DFT results

r2SCAN meta-GGA predicts that LiRh2Al [Fm-3m] has a resistivity at 300 K of a square wire 8 nm wide in r2SCAN of 13.2 μΩ cm.
r2SCAN meta-GGA gives CaTaN2 [R-3m] a resistivity at 300 K of a square wire 8 nm wide in r2SCAN of 63.6 μΩ cm.
r2SCAN meta-GGA gives Ni4Be2H [P4/mmm] a resistivity at 300 K of a square wire 8 nm wide in r2SCAN of 18.1 μΩ cm.
r2SCAN meta-GGA predicts that LiPdCdIn [F-43m] has a resistivity at 300 K of a square wire 8 nm wide in r2SCAN of 16.8 μΩ cm.